formula; space group; method; atomic volume [A^3/atom]
Mn₃In₃F₁₁; P1; r²SCAN+U; 15
NiGeWO₆; P4₂nm; r²SCAN+U; 10
Sc₂B₃N₅; Imm2; DFT-r2SCAN; 12
SrGaS₃; Cmmm; DFT-r2SCAN; 23
germanium carbide; Pmma; r²SCAN+rVV10; 17
KBiS; P3̄m1; optB86b-vdW; 37
AgInAsO₅; I4/mmm; r²SCAN+rVV10; 12
NaPb₃PmO₅; P6̄; DFT-r2SCAN; 21